Calculated properties

Ruddlesden-Popper Sr₃Mn₂O₇ by r2SCAN => K_0 154 GPa
LiHfPdIn (F4̄3m), temperature: 600, bands: hse06, carriers: holes, doping: 19 by strained cells' stresses (r2SCAN) => longitudinal elastic constant c_l (input to AMSET) 207 GPa
MgCr2O4 (Fd-3m), temperature: 300 by Boltzmann equation in r2SCAN => average relative linewidth ⟨Γ/ω⟩ at 300 K from the r2SCAN phonon Boltzmann equation 0.45 %, off-diagonal fraction κ_OD/κ_L at 300 K (BTE, r2SCAN) 1.40 %
LaYTe₄S₂ (Amm2) by r2SCAN+rVV10 => cell volume per atom 28 Å³/atom
GaAl₃Sb₄ (P4̄3m) by r2SCAN+rVV10 => shear modulus of elasticity 33 GPa, modulus of elasticity in tension 82 GPa
Sb₄Te₃Se₃ (R3m), temperature: 600, bands: hse06 by Boltzmann transport with scattering in proportion to the density of states (r2SCAN's bands fitted to HSE06's, with spin-orbit coupling) => S (undoped, T = 600 K, τ⁻¹ ∝ DOS) 31 uV/K
ThTeS (R3m) by the Wannier-Mott model (on r2SCAN's masses and permittivity) => exciton binding energy in the hydrogenic Wannier model 0.107 eV, a_exc (Wannier-Mott) 7.9 Å
LiCr(TeO3)2 (I-42d) by r2SCAN+U => total magnetic moment per atom 0.3 Bohr magnetons per atom